Simulation summary

* (0001) hcp copper surface [P63/mmc, #194], 12.5 Å film: SCAN (remark: doubtful: it includes the strain energy of another functional's geometry) γ_surf 1.58 J/m2 [observed: Cu (fcc, Fm-3m): mean surface energy = 1.7 J/m²]
* MgCdSSe [P3m1], In substituting for Cd, 1 in 9: PBE (remark: doubtful: it includes the strain energy of another functional's geometry) ΔE_sub 0.89 eV
* GaInAlPSb2 [P21, #4], Ni on the Ga site (Ni_{Ga}), 1 in 4: r²SCAN (remark: doubtful: the moment doesn't fit the electron count, so bands are partly filled on this k-mesh) net spin magnetization integrated over the cell 1.554 Bohr magnetons, max. atomic spin moment ms 0.776 Bohr magnetons
* rutile HfO2 [P42/mnm], (001) surface, 9.7 Å film: HSE06@PBE E_vac − E_CBM 1.77 eV [observed: HfO2 (phase not stated): electron affinity = 2.7 eV]
* GaAl5N6 [P31m, #157]: PBEsol formation energy per atom -1.37 eV atom⁻¹
* WMoO2S2 [P-6m2], under -1% of biaxial strain in the (0001) plane (on the ordered crystal's own axes): r²SCAN electronic DOS in a window of about ±0.4 eV centered on the Fermi energy 0.130 states/eV per atom
* GeAsSe [Pnna, #52], two-dimensional structure, 2 layers: PBE+D3(BJ) cleaving energy 0.38 J/m2
* GaAl6As7 [Cm]: PBE computed width of the largest electronic gap close to EF 1.198 eV, computed electronic gap between occupied and empty levels 1.198 eV